{"compound": "LaYAl₂O₆", "space_group": "R32", "method": "PBEsol", "remark": "doubtful: it includes the strain energy of another functional's geometry", "ΔH_mix relative to YAlO₃ (R3̄c) and LaAlO₃ (R3̄c) [meV atom⁻¹]": 17.38}